First-principles data

formula & case & theory & remark & ¹⁷O QCC (C_Q) [MHz] \\
\hline
amorphous In-Ga oxide (In:Ga = 2:1) & O atom (bonded to 2 In and 1 Ga at 1.84 to 2.10 Å), defect-free, quenched sample 4 & r²SCAN with semicore states & such values missed their lab check; a learned potential made the glass & 6.08 \\
amorphous In-Ga-O with In:Ga = 1:5 & O atom (bonded to 3 Ga; 3.05 Å from the defect) at an O vacancy (charge 0; the missing O was bonded to 1 In and 2 Ga; nearest metals Ga at 1.3 Å, Ga at 1.4 Å, In at 2.6 Å, Ga at 3.3 Å and In at 3.7 Å) & HSE06 on r²SCAN geometries & such values missed their lab check; a learned potential made the glass & 5.88 \\